Simulation summary

When an (010)-oriented 180° domain boundary in polar orthorhombic Zr0.929Ce0.071O2, space group Pca2_1 (wall type with switched tetragonal distortion and zero relative shift of the polar layers, equivalent locally to Pbca, one random distribution of the cations, 168 sites in the model) is calculated with r2SCAN+rVV10, the Zr mean bond length (domain interior) is 2.164 Å, the Ce mean bond length (domain interior) is 2.283 Å and the mean bond length d_av of Zr in the domain-wall layer is 2.161 Å.